| formula | space group | system | functional | result |
|---|---|---|---|---|
| BaMnO2Se | Cmcm | (131) surface, ending in MnO over O | r²SCAN | filled surface states above valence top 0.23 eV; tensile surface stress averaged over directions 0.7 N/m |
| CaSr2O3(10-12) slab | P-3m1 | terminated by CaSr2O3 over CaSr2O3 | r²SCAN | filled surface states above valence top 0.22 eV; empty surface states below conduction bottom 0.54 eV; tensile surface stress averaged over directions 1.8 N/m |
| CaNaAsO4(100) slab | Pnma | terminated by Ca over 2 O | r²SCAN | filled surface states above valence top 0.58 eV; empty surface states below conduction bottom 0.18 eV; tensile surface stress averaged over directions -0.4 N/m |
| FeMgF4(010) slab | Cmmm | terminated by F over MgFeF2 | r2SCAN+U | filled surface states above valence top 0.64 eV; tensile surface stress averaged over directions -0.1 N/m |
| 6H-MoCr2Ba3O9(10-12) slab | - | terminated by half a plane of Ba over BaO2 | r2SCAN+U | filled surface states above valence top 0.25 eV; empty surface states below conduction bottom 0.17 eV; tensile surface stress averaged over directions 0.3 N/m |
| AlScSr2Se5(010) slab | Cmc21 | terminated by half a plane of Se over Se | r2SCAN+rVV10 | filled surface states above valence top 0.89 eV; tensile surface stress averaged over directions 0.1 N/m |
| Sr5CaO6 | C2/m | (111) surface, ending in Sr2O2 over SrCaO2 | r²SCAN | filled surface states above valence top 0.36 eV; empty surface states below conduction bottom 0.70 eV; tensile surface stress averaged over directions 0.7 N/m |
| Cd2HgSeS2(310) slab | Cmc21 | terminated by Cd2HgSeS2 over Cd2HgSeS2 | r2SCAN+rVV10 | filled surface states above valence top 0.11 eV; tensile surface stress averaged over directions 0.1 N/m |
| weberite CrNiNa2F7(010) slab | - | terminated by half a plane of NaNiF over 2 F | r2SCAN+U | filled surface states above valence top 0.56 eV; empty surface states below conduction bottom 0.80 eV; tensile surface stress averaged over directions 0.3 N/m |
| YCs3F6(112) slab | I4/mmm | terminated by F over 2 F | r²SCAN | filled surface states above valence top 0.40 eV; tensile surface stress averaged over directions 0.2 N/m |
| NiKCl3(10-10) slab | P63cm | terminated by Cl over KNiCl | r2SCAN+U | filled surface states above valence top 0.46 eV; tensile surface stress averaged over directions -0.1 N/m |
| Cs2B12H12(331) slab | Fm-3 | terminated by H over half a plane of H, BH (out of B2H), H (out of BH), B (out of BH), B (out of B2H), B, CsH, half a plane of H, B, B, H and B | r²SCAN | filled surface states above valence top 0.46 eV; tensile surface stress averaged over directions 0.1 N/m |